Calculations on NH₂ on the (111) surface of rhodium precovered with 6.0 NH species per nm² (surface cell area 1.01 nm²) with rev-vdW-DF2 yield a shortest N–Rh bond length between adsorbate and surface of 2.08 angstrom and an intra-adsorbate N–H bond length of 1.02 angstrom.